Calculated properties

formula; symmetry; case; functional; remark; result
Cd3Te2S; #44; -; r²SCAN+rVV10; -; magnetic moment per atom 0.0 μ_B/atom
Ta6Mo; C2/m; (10-1) surface; DFT (r2SCAN); -; specific surface energy 2.8 J m-2
CuGeAsTe; #160; temperature: 300, mass of: Te, mass: 79.0; Boltzmann equation in the hybrid HSE06, with Te's mass set to 79; "without scattering by electrons; metallic, and in good metals electrons carry most of the heat; the lattice part leaves out scattering by electrons, so may be too high"; "HSE06 phonon thermal conductivity in the b direction at 300 K from Boltzmann transport theory with one element's mass artificially altered 12.06 W/(m·K); κ_lat,c (300 K, BTE, HSE06, mass substitution on one element) 10.71 W/(m·K)"
Sc2SeO6; #19; -; DFT (r2SCAN); -; optical dielectric constant calculated with r2SCAN 4.23